{"compound": "Li2HoSbS4", "space_group": "No. 10", "method": "HSE06", "remark": "4f levels left out", "theoretical least direct gap [eV]": 2.43, "theoretical band gap with spin-orbit coupling [eV]": 1.97, "theoretical least direct gap with spin-orbit coupling [eV]": 2.38}